Crystal & Space group & Method & Vibrational Helmholtz free energy at 50 K [meV atom⁻¹] & Vibrational Helmholtz free energy at 100 K [meV atom⁻¹] & Vibrational Helmholtz free energy at 200 K [meV atom⁻¹] & Vibrational Helmholtz free energy at 298 K [meV atom⁻¹] & Vibrational Helmholtz free energy at 600 K [meV atom⁻¹] & Vibrational Helmholtz free energy at 1000 K [meV atom⁻¹] \\
\hline
Bi$_{2}$Ba$_{4}$O & I4mm & r2SCAN+rVV10 & 16 & 7 & -26 & -71 & -254 & -556 \\
Cr$_{2}$YSr$_{3}$O$_{8}$ & P1 & r2SCAN+U & 59 & 57 & 47 & 29 & -63 & -243 \\
AlInCa$_{2}$Se$_{5}$ & Cmc2$_{1}$ & r2SCAN+rVV10 & 28 & 23 & 1 & -33 & -178 & -429 \\
Na2Dy2B2TeO10 & P21/c & r²SCAN & 82 & 80 & 71 & 56 & -26 & -187 \\
IrGaCaO$_{6}$ & P$\bar{3}$1c & r²SCAN & 65 & 64 & 54 & 37 & -52 & -224 \\
C$_{8}$H$_{24}$O$_{12}$Si$_{8}$ & R$\bar{3}$ & r2SCAN+rVV10 & 190 & 189 & 182 & 171 & 115 & 1 \\
BiBaNa & P$\bar{6}$2m & r2SCAN+rVV10 & 15 & 7 & -25 & -69 & -249 & -548 \\
SnHg$_{2}$SiP$_{4}$ & I$\bar{4}$ & r²SCAN & 40 & 35 & 15 & -14 & -144 & -375 \\
Ba$_{3}$SeS$_{2}$ & Immm & r2SCAN+rVV10 & 21 & 15 & -10 & -48 & -206 & -476 \\
CeLi$_{2}$Br$_{6}$ & P$\bar{3}$1m & r2SCAN+rVV10 & 22 & 15 & -12 & -51 & -213 & -489 \\
MgCa$_{4}$Si$_{2}$N$_{6}$ & Fddd & r²SCAN & 75 & 74 & 66 & 51 & -28 & -188 \\
Th$_{2}$NaRb$_{3}$S$_{6}$ & C2/m & r2SCAN+rVV10 & 27 & 22 & -1 & -34 & -180 & -434 \\